r2SCANh run on pyrochlore yttrium dititanate finished: ΔH_f = -3.7 eV/atom; vs measured: formation enthalpy = -3874 kJ/mol, or -3.65 eV/atom (298 K)